Simulation summary

[r2SCAN meta-GGA] amorphous InGaZnO4, O atom (bonded to 2 Ga and 1 Zn; 3.02 Å from the defect) at interstitial H (charge +1; as a hydroxyl; nearest metals Ga at 2.4 Å, Zn at 2.6 Å, Ga at 2.6 Å, Ga at 3.1 Å and Zn at 3.1 Å) (remark: not checked against measurements; a learned potential made the glass; without the cell's charged background, about 0.2 eV higher per unit of positive charge; with the core hole its sign may differ): initial-state contribution to the O 1s binding energy shift from the average over O atoms in the defect-free film = 0.20 eV, O 1s BE shift (initial state only, same atom, defective minus pristine) = 0.16 eV
[scalar-relativistic CCSD(T)] isolated P⁰–Lu⁰ atom pair, lowest electronic state found, head-on collision, by centre-of-mass energy (remark: not checked against measurements; less sure, as one determinant describes the pair poorly): r_min(E = 30 eV) = 1.309 Å
[r²SCAN+rVV10] SiOCH model surface of methylated a-SiO2 (2.8 Si-CH3/nm², 1.4 OH/nm²), reaction OH* + BuCCH → C6H9* + H2O (BuCCH = 1-hexyne), 1.45 nm² cell (remark: not checked against measurements; one patch of a glass that a learned potential made; the slab may have a lower form): ΔEr for forming the adsorbed products from the non-interacting reactants = 0.07 eV, reaction energy from the separated reactants to the separated products = 0.32 eV, energy of desorption of the volatile product = 0.25 eV
[r²SCAN+rVV10] bare Pnma-NiSi(010) (shortest cell edge along b), C atom (in CH3; bonded to 3 H, and to Si of the surface) of reacted Pt(MeCp)Me3 (split into C8H13Pt (on Si) and CH3 (on Si)), coverage 0.89 per nm² (remark: the thin slab distorts; the surface is metastable, as it has a lower form; other products may be lower): internuclear distance of the carbon-hydrogen bond = 1.09 Å, bond length between adsorbate C and surface Si = 1.90 Å, vertical position with respect to the top non-H surface atom prior to adsorption = 1.9 Å
[r²SCAN with semicore states] a-In–Ga–Zn–O with cation ratio In:Ga:Zn = 2:2:1, Ga atom (bonded to 4 O at 1.83 to 1.91 Å), defect-free, quenched sample 3 (remark: such values missed their lab check; a learned potential made the glass): ⁷¹Ga QCC (C_Q) = -16.5 MHz
[rev-vdW-DF2//r²SCAN+rVV10] clean Co(0001), reaction butanal → C4H7O* + H* (by C-H scission), 0.84 nm² cell (remark: not checked against measurements): ΔEr for forming the adsorbed products from the non-interacting reactants = -1.39 eV
[LAK ΔSCF on r²SCAN geometries] amorphous In-Ga oxide (In:Ga = 1:1), O atom (neighbours Ga at 1.84 Å (which has 4 O), In at 2.08 Å (6 O), In at 2.10 Å (5 O); 2.47 Å from the defect) at an O vacancy (charge 0; the missing O was bonded to 3 In and 1 Ga; nearest metals Ga at 1.7 Å, In at 2.0 Å, In at 2.5 Å, In at 2.7 Å and In at 3.2 Å) (remark: not checked against measurements; a learned potential made the glass; it may ionize in a larger cell): oxygen 1s core-level binding energy minus its mean value in the film without defects = -0.14 eV
[r²SCAN+rVV10] polar Pca2_1 Hf0.5Zr0.5O2(001) slab between the (110) faces of two rhodium electrodes shorted together, 8 cation planes thick, ordered alloy, fcc Rh strained to fit the film, abrupt single-domain model, polarization counted from cubic fluorite, polarized from bottom to top, with one O moved from the film's outermost layer into the electrode at the top interface, one per 79 Å², neutral cell (remark: not checked against measurements): post-relaxation distance from the vacant lattice site to the closest Zr = 1.72 Å, post-relaxation distance from the vacant lattice site to the closest Rh = 2.10 Å, post-relaxation distance from the vacant lattice site to the closest O = 1.98 Å, post-relaxation distance from the vacant lattice site to the closest Hf = 2.09 Å, distance from the moved O to the nearest Rh (after relaxation) = 1.94 Å
[r²SCAN+rVV10] Rh(111) with a terrace Cl coverage of 1.0 nm⁻², etch step *RhCl2 + *Cl → RhCl3(g) (the Rh is an adatom, and takes Cl from the terrace), 0.99 nm² cell (remark: r2SCAN+rVV10's magnetism here may be an artefact; the open-shell product is less sure): ZPE correction to the reaction energy toward the non-interacting products = -0.03 eV
[scalar-relativistic r²SCAN] isolated P⁰–Au⁰ atom pair, lowest electronic state found, head-on collision, by centre-of-mass energy (remark: not checked against measurements): r_min(E = 1000 eV) = 0.588 Å, r_min(E = 3000 eV) = 0.4126 Å
[HSE06 (partly with r²SCAN force constants) + T-matrix and Boltzmann transport] 3C-silicon carbide, silicon-site chromium (CrSi), neutral, 2 unpaired electrons, 1e20 defects/cm³ (remark: the same calculation in r2SCAN missed its lab check; leaves out scattering by the defect's spin or reorientation; may not be converged in the phonon mesh; from a small supercell, whose images affect the defect strongly): phonon thermal conductivity at 200 K = 460 W/m·K, phonon thermal conductivity at 400 K = 224 W/m·K, phonon thermal conductivity at 600 K = 154 W/m·K
[PBE0-D3(BJ)/SMD//B3LYP-D4] the aqueous oxidation of the Ge-Si bond of GeF3-SiH3 (a cluster model of SiGe) by peracetic acid, 3 further explicit waters, etchant at 1 mol/L, multistep oxidation (remark: this method missed its lab check; the change with temperature is unreliable; ωB97M-V's barriers for Ge and SiGe are far above those from measured etch rates): log₁₀(k_TST/s⁻¹) per bond (80 °C, [etchant] = 1 M) = 4.9